Computed values

[r2SCAN] ScCo₃C in Pm3̄m: interband ε2 (3 eV) = 17, interband ε2 (5 eV) = 10
[r2SCAN] Au₃Ga₂Al in Pmmn: interband ε2 (0.5 eV) = 56, interband ε2 (0.75 eV) = 48, interband ε2 (1 eV) = 45, interband ε2 (1.25 eV) = 41, interband ε2 (1.5 eV) = 34, interband ε2 (2 eV) = 30
[r2SCAN] ordered Mg₂In₀.₅Ga₂.₅ in P4/mmm: interband ε2 (0.5 eV) = 129, interband ε2 (0.75 eV) = 66, interband ε2 (1 eV) = 42, interband ε2 (1.25 eV) = 27, interband ε2 (1.5 eV) = 26, interband ε2 (2 eV) = 20
[r2SCAN] Mg₄ZnIn₃ in P4/mmm: interband ε2 (0.5 eV) = 56, interband ε2 (0.75 eV) = 15, interband ε2 (1 eV) = 12, interband ε2 (1.25 eV) = 40, interband ε2 (1.5 eV) = 20, interband ε2 (2 eV) = 27
[r2SCAN] Ba2Au3AlSn4 in P-4m2: interband ε2 (3 eV) = 14, interband ε2 (5 eV) = 6.1
[r2SCAN] Ni₃IrGa₄ in I4/mmm: interband ε2 (0.5 eV) = 80, interband ε2 (0.75 eV) = 69, interband ε2 (1 eV) = 41, interband ε2 (1.25 eV) = 21, interband ε2 (1.5 eV) = 15, interband ε2 (2 eV) = 12
[r2SCAN] La2Pd4Al5 in Fmmm: interband ε2 (0.5 eV) = 62, interband ε2 (0.75 eV) = 55, interband ε2 (1 eV) = 35, interband ε2 (1.25 eV) = 22, interband ε2 (1.5 eV) = 16, interband ε2 (2 eV) = 16
[r2SCAN] MgZr4C3 in R-3m: interband ε2 (0.5 eV) = 34, interband ε2 (0.75 eV) = 31, interband ε2 (1 eV) = 34, interband ε2 (1.25 eV) = 22, interband ε2 (1.5 eV) = 20, interband ε2 (2 eV) = 17
[r2SCAN] Y₃MgCo₂ in P4/mmm: interband ε2 (3 eV) = 11, interband ε2 (5 eV) = 7.4
[r2SCAN] LaPt₂In₃ in P6/mmm: interband ε2 (0.5 eV) = 42, interband ε2 (0.75 eV) = 13, interband ε2 (1 eV) = 16, interband ε2 (1.25 eV) = 18, interband ε2 (1.5 eV) = 14, interband ε2 (2 eV) = 14
[r2SCAN] Sc₆RhSe₂ in P6̄2m: interband ε2 (0.5 eV) = 60, interband ε2 (0.75 eV) = 42, interband ε2 (1 eV) = 28, interband ε2 (1.25 eV) = 32, interband ε2 (1.5 eV) = 25, interband ε2 (2 eV) = 15
[r2SCAN] L21 Cu2ZnAl in Fm-3m: interband ε2 (0.5 eV) = 1.8, interband ε2 (0.75 eV) = 0.52, interband ε2 (1 eV) = 0.24, interband ε2 (1.25 eV) = 0.15, interband ε2 (1.5 eV) = 0.52, interband ε2 (2 eV) = 27
[r2SCAN] Mg₅IrAg in P4/mmm: interband ε2 (3 eV) = 10, interband ε2 (5 eV) = 2.3
[r2SCAN] Nd₆Pd₁₃Zn₄ in Im3̄m: interband ε2 (3 eV) = 13, interband ε2 (5 eV) = 7.1
[r2SCAN] La₂PdPt₄Sn₃ in P4̄m2: interband ε2 (3 eV) = 8.4, interband ε2 (5 eV) = 8.1
[r2SCAN] Ti₂Nb₆Pt in C2/m: interband ε2 (0.5 eV) = 138, interband ε2 (0.75 eV) = 80, interband ε2 (1 eV) = 62, interband ε2 (1.25 eV) = 48, interband ε2 (1.5 eV) = 40, interband ε2 (2 eV) = 30
[r2SCAN] Sr₂Au₆ZnAl in C2/m: interband ε2 (0.5 eV) = 79, interband ε2 (0.75 eV) = 40, interband ε2 (1 eV) = 37, interband ε2 (1.25 eV) = 31, interband ε2 (1.5 eV) = 22, interband ε2 (2 eV) = 14
[r2SCAN] ZrRu3Ga2 in P4/mmm: interband ε2 (3 eV) = 20, interband ε2 (5 eV) = 10
[r2SCAN] LiCaGa₄ in P6̄m2: interband ε2 (3 eV) = 25, interband ε2 (5 eV) = 6.0
[r2SCAN+U] FeRu₂O₆ in P4₂/mnm: interband ε2 (3 eV) = 8.2, interband ε2 (5 eV) = 5.2
[r2SCAN] BaAu₂Al in Pnma: interband ε2 (3 eV) = 6.8, interband ε2 (5 eV) = 5.3
[r2SCAN] TiNbMoZn in P4mm: interband ε2 (0.5 eV) = 60, interband ε2 (0.75 eV) = 47, interband ε2 (1 eV) = 39, interband ε2 (1.25 eV) = 33, interband ε2 (1.5 eV) = 32, interband ε2 (2 eV) = 24
[r2SCAN+rVV10] VMoS₄ in P6̄m2: interband ε2 (3 eV) = 17, interband ε2 (5 eV) = 12
[r2SCAN+rVV10] NiPtS₄ in C2/m: interband ε2 (0.5 eV) = 11, interband ε2 (0.75 eV) = 14, interband ε2 (1 eV) = 20, interband ε2 (1.25 eV) = 18, interband ε2 (1.5 eV) = 15, interband ε2 (2 eV) = 19
[r2SCAN] ScNi₄Pt in F4̄3m: interband ε2 (0.5 eV) = 75, interband ε2 (0.75 eV) = 65, interband ε2 (1 eV) = 65, interband ε2 (1.25 eV) = 43, interband ε2 (1.5 eV) = 38, interband ε2 (2 eV) = 21
[r2SCAN] ScGaSi in C2/m: interband ε2 (3 eV) = 18, interband ε2 (5 eV) = 12
[r2SCAN] HfNi₂Zn in Fm3̄m: interband ε2 (3 eV) = 9.2, interband ε2 (5 eV) = 13
[r2SCAN] ordered SrAg₂Sn₁.₅Ge₀.₅ in P4̄m2: interband ε2 (3 eV) = 10, interband ε2 (5 eV) = 5.3
[r2SCAN] Y₂PdAg in P2₁/m: interband ε2 (3 eV) = 5.6, interband ε2 (5 eV) = 5.2
[r2SCAN] ScTiAl₂ in P4/mmm: interband ε2 (3 eV) = 13, interband ε2 (5 eV) = 11
[r2SCAN] Ti₃InO in Pm3̄m: interband ε2 (3 eV) = 12, interband ε2 (5 eV) = 8.3
[r2SCAN] Ti₃Rh₄Cu in R3̄m: interband ε2 (3 eV) = 29, interband ε2 (5 eV) = 11